1. Y2Ag2Te3Se [No. 8]: r2SCAN meta-GGA NLO coefficient d_powder 28.1 pm/V, largest nonlinear optical coefficient d with fundamental and second harmonic polarised in the same direction 42.6 pm/V, Miller's delta 0.047 pm/V
2. baylissite (K2Mg(CO3)2·4H2O), hole-type charge carriers: r²SCAN + SOC (remark: The holes are so heavy that they may hop rather than move in bands, which the calculation assumes) maximum S²σ/τ at 300 K 3.6 ×10¹⁰ W/(m K² s), maximum S²σ/τ at 600 K 2.6 ×10¹⁰ W/(m K² s), maximum S²σ/τ at 900 K 1.9 ×10¹⁰ W/(m K² s)
3. HoWO4Cl [No. 12], n-type carriers: r²SCAN + SOC Seebeck coefficient at 900 K and a carrier concentration of 1e+18 cm⁻³ -677 μV K⁻¹, Seebeck coefficient at 900 K and a carrier concentration of 1e+19 cm⁻³ -479 μV K⁻¹, Seebeck coefficient at 900 K and a carrier concentration of 1e+20 cm⁻³ -284 μV K⁻¹, Seebeck coefficient at 900 K and a carrier concentration of 1e+21 cm⁻³ -110 μV K⁻¹
4. BaTaF7 [P21/m], holes: r²SCAN + SOC (remark: The holes are so heavy that they may hop rather than move in bands, which the calculation assumes) Seebeck coefficient at 900 K and a carrier concentration of 1e+18 cm⁻³ 877 μV K⁻¹, Seebeck coefficient at 900 K and a carrier concentration of 1e+19 cm⁻³ 679 μV K⁻¹, Seebeck coefficient at 900 K and a carrier concentration of 1e+20 cm⁻³ 481 μV K⁻¹, Seebeck coefficient at 900 K and a carrier concentration of 1e+21 cm⁻³ 282 μV K⁻¹
5. tantalum tetrachloride [No. 12], at 600 kelvin: r²SCAN+rVV10 median heat-carrier MFP 8.0 nm, median speed of heat-carrying phonons 2.2 km/s, κ-weighted median phonon relaxation time 3.2 ps
6. LaBiO3 [No. 148], n-type carriers: r²SCAN + SOC largest ratio of power factor to scattering time at 300 K with a thermopower of at least 100 μV/K in magnitude 5.2 ×10¹⁰ W/(m K² s)
7. In2CrF6 [P-1]: r²SCAN+U per-axis rms displacement of In atoms from equilibrium at 0 K 0.040 Å, per-axis rms displacement of Cr atoms from equilibrium at 0 K 0.046 Å, per-axis rms displacement of F atoms from equilibrium at 0 K 0.068 Å
8. CuRhS2 [No. 166]: HSE06 + SOC intrinsic carrier conc. (T = 900 K) 1e+16 per cm³